HISS run on 4H-silicon carbide in P63mc, P–C defect pair (P(C)–C(i)), on the hexagonal site of C, net spin 0 μB at charge +1 and 1 μB at charge 0 (remark: may be a broken-symmetry spin state; it has rearranged away from the named sites) finished: ΔQ (+1/0) = 4.70 amu^½ Å, maximum atomic displacement between charge states +1 and 0 = 0.55 angstrom
r2SCAN meta-GGA run on MoP in P-6m2, Au on Mo's site finished: Au Bader charge = -0.12 e, magnetic moment on the Au atom = 0 Bohr magnetons, relaxation volume = 6.4 Å^3, minimum Au-P distance = 2.54 angstrom, minimum Au-Mo distance = 3.20 angstrom
r2SCAN+rVV10 with HSE06 band edges run on α-antimony tritelluride, Pt substitutional on Sb (PtSb) (remark: a lower state may be missing; a further charge may be stable; this method missed its lab check) finished: minimum stable charge state = -1 e
RPBE//rev-vdW-DF2 run on dissociation of adsorbed Si2H6 into 2 SiH3* on Si-terminated tetragonal WSi2(112) precovered with 12.9 O atoms nm⁻², 1.24 nm² cell (remark: the surface itself rearranges; may include a further rebuilding of the surface; only an estimate, as no saddle converged) finished: reverse reaction barrier with respect to separately adsorbed products = 2.55 eV, energy of the activated complex relative to the reactant in the gas phase = 3.24 eV